DFT results

When 4H-silicon carbide is calculated with r2SCAN, the total (electronic + ionic) dielectric constant is 10. In experiments on SiC (P63mc), the static permittivity is 10.1 (4H).
We ran HSE06 with spin–orbit coupling on holes in AgAlSnSe4 [I-4] and found that its thermoelectric power (TEP) at 300 K with doping of 1e+18 per cubic centimetre is 423 uV/K, its thermoelectric power (TEP) at 300 K with doping of 1e+19 per cubic centimetre is 242 uV/K, its thermoelectric power (TEP) at 300 K with doping of 1e+20 per cubic centimetre is 135 uV/K and its thermoelectric power (TEP) at 300 K with doping of 1e+21 per cubic centimetre is 103 uV/K.
We ran r2SCAN on La2GeWO8 [I-4] (remark: without LO-TO splitting) and found that its highest phonon wavenumber at q = 0 (without LO–TO splitting) is 932 cm^-1.
When La6UO12 [R-3] is calculated with r2SCAN, the La-projected ⟨ωph⟩ is 140 cm^-1, the U-projected ⟨ωph⟩ is 167 cm^-1 and the O-projected ⟨ωph⟩ is 350 cm^-1.